Simulation summary

Task: estimate the GGA-PBE result for WTiSi2 (Imm2) (uniaxial strain ∥ [001]: +0.5%).
Answer: near-Fermi-level density of states (DOS, window half-width ≈ 0.2 eV) 0.361 states/eV per atom and avg. Fermi velocity v_F 5.230 10⁵ m/s

Task: estimate the GGA-PBE result for SiIrGe (P63/mmc).
Answer: near-Fermi-level density of states (DOS, window half-width ≈ 0.2 eV) 0.758 states/eV per atom

Task: estimate the GGA-PBEsol result for Hf2TiMoN4 (P4mm) (at 9 GPa).
Answer: near-Fermi-level density of states (DOS, window half-width ≈ 0.2 eV) 0.466 states/eV per atom

Task: estimate the optB88-vdW result for PdTe2 (P-3m1) ([1-100]–[0001] shear strain: +3.38%).
Answer: near-Fermi-level density of states (DOS, window half-width ≈ 0.2 eV) 0.526 states/eV per atom, E(ε) − E(0) -0.001 meV atom⁻¹ and tangential stress 0.370 GPa

Task: estimate the GGA-PBEsol result for ZrTaSi2 (Cmmm) (remark: doubtful).
Answer: near-Fermi-level density of states (DOS, window half-width ≈ 0.2 eV) 0.474 states/eV per atom

Task: estimate the GGA-PBE result for MgSnAs2 (R3m) (uniaxial strain ∥ [11-20]: -0.75%) (remark: doubtful).
Answer: near-Fermi-level density of states (DOS, window half-width ≈ 0.2 eV) 0.074 states/eV per atom

Q: What does WC give for GaSb (P6/mmm)?
A: The near-Fermi-level density of states (DOS, window half-width ≈ 0.2 eV) is 0.476 states/eV per atom and the avg. Fermi velocity v_F is 11.31 10⁵ m/s.

Task: estimate the optB88-vdW result for WTi3Si4 (Pmm2).
Answer: near-Fermi-level density of states (DOS, window half-width ≈ 0.2 eV) 0.510 states/eV per atom